DFT results

- AlN (wurtzite), Mg content 12.5% and Mo content 4.17% of cation sites, zero pressure, single Al$_{40}$Mg$_6$Mo$_2$N$_{48}$ SQS realization, lowest switching path found with all atoms free to move independently, 48 f.u.: DFT-LDA (remark: not checked against measurements) ferroelectric switching barrier 74.9 meV per formula unit
- AlN glass, reaction Al-N + NH3 → Al-NH2 + H-N of one molecule with one Al-N bond, at one 2.06 Å bond picked as typical, with the attacked Al bonded to 4 N, and the leaving N to 5 Al at angles of 90°, 96°, 110° and 154° to the bond: r2SCAN+rVV10 (remark: a learned potential made the glass; other bonds change too; the molecule falls apart with no barrier; includes a lasting rearrangement of the glass) ZPE correction to the reaction energy (from the gas-phase molecule and pristine glass) 0.24 eV
- wurtzite AlN(0001) capacitor with shorted MoSi$_2$(110) electrodes, 8 cation planes thick, tetragonal MoSi2 strained to fit the film, abrupt single-domain model, polarized from bottom to top, with one N moved from the film's outermost layer into the electrode at the bottom interface, one per 75 Å², neutral cell, planes counted from the interface that the polarization points away from: r2SCAN+rVV10 (remark: not checked against measurements; an electrode reconstructed) mean Bader charge per cation in cation plane 1 2.35 e, mean Bader charge per cation in cation plane 2 2.40 e, mean Bader charge per cation in cation plane 3 2.40 e, mean Bader charge per cation in cation plane 4 2.40 e, mean Bader charge per cation in cation plane 5 2.40 e, mean Bader charge per cation in cation plane 6 2.40 e
- Br_Si in TaSi$_2$(10$\bar{1}$2) (Si-terminated, top-plane site), Br displaced from the lattice site after relaxation: RPBE on rescaled rev-vdW-DF2 geometries (remark: the same calculation in rev-vdW-DF2 missed its lab check on pure metals) E$_f$(Br_Si) vs. HBr(g) − 0.5 H$_2$(g) and solid Si -0.54 eV, segregation energy relative to the equivalent site 4.2 Å below the surface (negative if this site is favored) -4.58 eV